According to binary-encounter-Bethe (BEB) theory on Hartree-Fock orbitals with an ωB97M-V threshold, gaseous P(OEt)2 (name: diethoxophosphorus) (remark: not checked against measurements) has a ⟨σ_ion v⟩ for Maxwellian electrons at kT_e = 2 eV of 5.4e-16 m³/s, a ⟨σ_ion v⟩ for Maxwellian electrons at kT_e = 3 eV of 3.3e-15 m³/s, a ⟨σ_ion v⟩ for Maxwellian electrons at kT_e = 5 eV of 2e-14 m³/s and a ⟨σ_ion v⟩ for Maxwellian electrons at kT_e = 10 eV of 1e-13 m³/s. According to binary-encounter-Bethe (BEB) theory on Hartree-Fock orbitals with an ωB97M-V threshold, gaseous Rh(allyl) (name: (allyl)rhodium) (remark: not checked against measurements; Hartree-Fock's electronic state may differ from DFT's) has a ⟨σ_ion v⟩ for Maxwellian electrons at kT_e = 2 eV of 1.1e-15 m³/s, a ⟨σ_ion v⟩ for Maxwellian electrons at kT_e = 3 eV of 5.9e-15 m³/s, a ⟨σ_ion v⟩ for Maxwellian electrons at kT_e = 5 eV of 2.9e-14 m³/s and a ⟨σ_ion v⟩ for Maxwellian electrons at kT_e = 10 eV of 1.2e-13 m³/s. At the binary-encounter-Bethe (BEB) theory on Hartree-Fock orbitals with an ωB97M-V threshold level, gaseous SnF4(NCMe) (name: (acetonitrile)tetrafluorotin) (remark: not checked against measurements; its ionization threshold is unsure) shows a ⟨σ_ion v⟩ for Maxwellian electrons at kT_e = 2 eV of 3.5e-17 m³/s, a ⟨σ_ion v⟩ for Maxwellian electrons at kT_e = 3 eV of 5.6e-16 m³/s, a ⟨σ_ion v⟩ for Maxwellian electrons at kT_e = 5 eV of 6.4e-15 m³/s and a ⟨σ_ion v⟩ for Maxwellian electrons at kT_e = 10 eV of 5.1e-14 m³/s. At the binary-encounter-Bethe (BEB) theory on Hartree-Fock orbitals with an ωB97M-V threshold level, gaseous Rh(C5Me5)(cod) (name: (1,5-cyclooctadiene)(pentamethylcyclopentadienyl)rhodium) (remark: not checked against measurements; Hartree-Fock's electronic state may differ from DFT's) shows a ⟨σ_ion v⟩ for Maxwellian electrons at kT_e = 2 eV of 2.2e-15 m³/s, a ⟨σ_ion v⟩ for Maxwellian electrons at kT_e = 3 eV of 1.3e-14 m³/s, a ⟨σ_ion v⟩ for Maxwellian electrons at kT_e = 5 eV of 7e-14 m³/s and a ⟨σ_ion v⟩ for Maxwellian electrons at kT_e = 10 eV of 3.4e-13 m³/s. At the binary-encounter-Bethe (BEB) theory on Hartree-Fock orbitals with an ωB97M-V threshold level, gaseous GeCl(NH2) (name: amidochlorogermanium) (remark: not checked against measurements) shows a ⟨σ_ion v⟩ for Maxwellian electrons at kT_e = 2 eV of 2.7e-16 m³/s, a ⟨σ_ion v⟩ for Maxwellian electrons at kT_e = 3 eV of 2.2e-15 m³/s, a ⟨σ_ion v⟩ for Maxwellian electrons at kT_e = 5 eV of 1.4e-14 m³/s and a ⟨σ_ion v⟩ for Maxwellian electrons at kT_e = 10 eV of 6.9e-14 m³/s. According to binary-encounter-Bethe (BEB) theory on Hartree-Fock orbitals with an ωB97M-V threshold, gaseous BMe2(OMe) (name: methoxydimethylborane) (remark: not checked against measurements) has a ⟨σ_ion v⟩ for Maxwellian electrons at kT_e = 2 eV of 1.4e-16 m³/s, a ⟨σ_ion v⟩ for Maxwellian electrons at kT_e = 3 eV of 1.5e-15 m³/s, a ⟨σ_ion v⟩ for Maxwellian electrons at kT_e = 5 eV of 1.2e-14 m³/s and a ⟨σ_ion v⟩ for Maxwellian electrons at kT_e = 10 eV of 7.1e-14 m³/s. According to binary-encounter-Bethe (BEB) theory on Hartree-Fock orbitals with an ωB97M-V threshold, gaseous Ru(CO)3(OH2) (name: aquatricarbonylruthenium) (remark: not checked against measurements; Hartree-Fock's electronic state may differ from DFT's) has a ⟨σ_ion v⟩ for Maxwellian electrons at kT_e = 2 eV of 9.8e-16 m³/s, a ⟨σ_ion v⟩ for Maxwellian electrons at kT_e = 3 eV of 5.2e-15 m³/s, a ⟨σ_ion v⟩ for Maxwellian electrons at kT_e = 5 eV of 2.5e-14 m³/s and a ⟨σ_ion v⟩ for Maxwellian electrons at kT_e = 10 eV of 1.1e-13 m³/s. According to binary-encounter-Bethe (BEB) theory on Hartree-Fock orbitals with an ωB97M-V threshold, gaseous CF2ClCF2Cl (name: 1,2-dichlorotetrafluoroethane) (remark: not checked against measurements) has a ⟨σ_ion v⟩ for Maxwellian electrons at kT_e = 2 eV of 6.4e-17 m³/s, a ⟨σ_ion v⟩ for Maxwellian electrons at kT_e = 3 eV of 8.2e-16 m³/s, a ⟨σ_ion v⟩ for Maxwellian electrons at kT_e = 5 eV of 7.7e-15 m³/s and a ⟨σ_ion v⟩ for Maxwellian electrons at kT_e = 10 eV of 5.5e-14 m³/s. At the binary-encounter-Bethe (BEB) theory on Hartree-Fock orbitals with an ωB97M-V threshold level, gaseous TiMeCl3 (name: trichloro(methyl)titanium) (remark: not checked against measurements; Hartree-Fock's electronic state may differ from DFT's) shows a ⟨σ_ion v⟩ for Maxwellian electrons at kT_e = 2 eV of 2.3e-16 m³/s, a ⟨σ_ion v⟩ for Maxwellian electrons at kT_e = 3 eV of 2.3e-15 m³/s, a ⟨σ_ion v⟩ for Maxwellian electrons at kT_e = 5 eV of 1.8e-14 m³/s and a ⟨σ_ion v⟩ for Maxwellian electrons at kT_e = 10 eV of 1e-13 m³/s. At the binary-encounter-Bethe (BEB) theory on Hartree-Fock orbitals with an ωB97M-V threshold level, gaseous MoCl2(CO)2 (name: dicarbonyldichloromolybdenum) (remark: not checked against measurements; Hartree-Fock's electronic state may differ from DFT's) shows a ⟨σ_ion v⟩ for Maxwellian electrons at kT_e = 2 eV of 3.8e-16 m³/s, a ⟨σ_ion v⟩ for Maxwellian electrons at kT_e = 3 eV of 2.9e-15 m³/s, a ⟨σ_ion v⟩ for Maxwellian electrons at kT_e = 5 eV of 1.9e-14 m³/s and a ⟨σ_ion v⟩ for Maxwellian electrons at kT_e = 10 eV of 1e-13 m³/s. According to binary-encounter-Bethe (BEB) theory on Hartree-Fock orbitals with an ωB97M-V threshold, gaseous GeH2FCl (name: chlorofluorogermane) (remark: not checked against measurements) has a ⟨σ_ion v⟩ for Maxwellian electrons at kT_e = 2 eV of 8e-17 m³/s, a ⟨σ_ion v⟩ for Maxwellian electrons at kT_e = 3 eV of 9.1e-16 m³/s, a ⟨σ_ion v⟩ for Maxwellian electrons at kT_e = 5 eV of 7.5e-15 m³/s and a ⟨σ_ion v⟩ for Maxwellian electrons at kT_e = 10 eV of 4.5e-14 m³/s. At the binary-encounter-Bethe (BEB) theory on Hartree-Fock orbitals with an ωB97M-V threshold level, gaseous Bi(SH) (name: (sulfanyl)bismuth) (remark: not checked against measurements) shows a ⟨σ_ion v⟩ for Maxwellian electrons at kT_e = 2 eV of 8.7e-16 m³/s, a ⟨σ_ion v⟩ for Maxwellian electrons at kT_e = 3 eV of 5e-15 m³/s, a ⟨σ_ion v⟩ for Maxwellian electrons at kT_e = 5 eV of 2.4e-14 m³/s and a ⟨σ_ion v⟩ for Maxwellian electrons at kT_e = 10 eV of 9.2e-14 m³/s. At the binary-encounter-Bethe (BEB) theory on Hartree-Fock orbitals with an ωB97M-V threshold level, gaseous Hf(MeCp)(NMe2) (name: (dimethylamido)(methylcyclopentadienyl)hafnium) (remark: not checked against measurements; Hartree-Fock's electronic state may differ from DFT's; a ground state's spin is unsure; spin-contaminated) shows a ⟨σ_ion v⟩ for Maxwellian electrons at kT_e = 2 eV of 3.1e-15 m³/s, a ⟨σ_ion v⟩ for Maxwellian electrons at kT_e = 3 eV of 1.4e-14 m³/s, a ⟨σ_ion v⟩ for Maxwellian electrons at kT_e = 5 eV of 5.7e-14 m³/s and a ⟨σ_ion v⟩ for Maxwellian electrons at kT_e = 10 eV of 2.2e-13 m³/s. At the binary-encounter-Bethe (BEB) theory on Hartree-Fock orbitals with an ωB97M-V threshold level, gaseous TiCl2(NEtMe) (name: dichloro(ethylmethylamido)titanium) (remark: not checked against measurements; Hartree-Fock's electronic state may differ from DFT's) shows a ⟨σ_ion v⟩ for Maxwellian electrons at kT_e = 2 eV of 4.2e-16 m³/s, a ⟨σ_ion v⟩ for Maxwellian electrons at kT_e = 3 eV of 3.4e-15 m³/s, a ⟨σ_ion v⟩ for Maxwellian electrons at kT_e = 5 eV of 2.3e-14 m³/s and a ⟨σ_ion v⟩ for Maxwellian electrons at kT_e = 10 eV of 1.3e-13 m³/s. At the binary-encounter-Bethe (BEB) theory on Hartree-Fock orbitals with an ωB97M-V threshold level, gaseous Mo(O)HCl (name: chlorohydridooxomolybdenum) (remark: not checked against measurements; Hartree-Fock's electronic state may differ from DFT's) shows a ⟨σ_ion v⟩ for Maxwellian electrons at kT_e = 2 eV of 1.5e-16 m³/s, a ⟨σ_ion v⟩ for Maxwellian electrons at kT_e = 3 eV of 1.4e-15 m³/s, a ⟨σ_ion v⟩ for Maxwellian electrons at kT_e = 5 eV of 1e-14 m³/s and a ⟨σ_ion v⟩ for Maxwellian electrons at kT_e = 10 eV of 5.8e-14 m³/s. At the binary-encounter-Bethe (BEB) theory on Hartree-Fock orbitals with an ωB97M-V threshold level, gaseous BCl3(AsH3) (name: (arsine)trichloroboron) (remark: not checked against measurements) shows a ⟨σ_ion v⟩ for Maxwellian electrons at kT_e = 2 eV of 3e-16 m³/s, a ⟨σ_ion v⟩ for Maxwellian electrons at kT_e = 3 eV of 2.9e-15 m³/s, a ⟨σ_ion v⟩ for Maxwellian electrons at kT_e = 5 eV of 2e-14 m³/s and a ⟨σ_ion v⟩ for Maxwellian electrons at kT_e = 10 eV of 1.1e-13 m³/s.